ZnO (I4/m), (100) surface, 8.2 Å film
functional: WC
valence band maximum below the vacuum level: 5.65 eV
experimental value: ZnO (P63mc): ionisation energy = 7.3 eV (n-type, photoelectric emission)

ZrRuNiIn(110) surface (F-43m, no. 216), 6.7 Å thin film
functional: HSE06
electronic density of states near the Fermi level (within about 0.2 eV): 0.604 states/eV per atom

TaMo3Se8 (Imm2, no. 44)
functional: HSE06+D3(BJ)
electronic density of states near the Fermi level (within about 0.4 eV): 0.226 states/eV per atom

ordered Ag2Cd0.5Hg0.5SnS2Se2 (P1, no. 1)
functional: optPBE-vdW
V/N: 27.4 Å^3/atom

YAuSi (P63mc)
functional: HISS+SOC
calculated VBM–CBM gap: 0.00 eV

Ag5Al7 (Pm, no. 6), neutral V_Al (site 1 of 5), aluminum-rich, 24 atoms/cell
functional: PBEsol
formation energy E_f: 0.74 eV

Al2B4PAs5 (Cm, no. 8), neutral V_Al (next to 2 As and 2 P), 36-atom supercell, elemental reference states
functional: PBEsol
formation energy E_f: 0.96 eV

PdCuSn4 (Fmmm, no. 69), Cd_Cu, 1 of 4 replaced
functional: BLYP
remark: doubtful: it includes the strain energy of another functional's geometry
energy of substitution: -0.17 eV

PdSn(11-20) surface (P63/mmc, no. 194), 4.1 Å thin film
functional: r2SCAN
average distance from each atom to its closest neighbor: 2.681 angstrom
geometric slab thickness excluding atomic radii: 2.917 angstrom
closest atom–atom distance: 2.681 angstrom

ordered Ga0.6Al0.4As (I-4m2, no. 119), Zn_Ga (site 2 of 2), 1 of 9 replaced
functional: PBEsol
energy of substitution: 0.85 eV

SrMg5In6(010) surface (Cmmm, no. 65), 7.1 Å thin film
functional: HSE06
WF: 3.86 eV

Ba2SeH2(10-11) surface (P-3m1, no. 164), 6.9 Å thin film
functional: BLYP
conduction band minimum below the vacuum level: 0.94 eV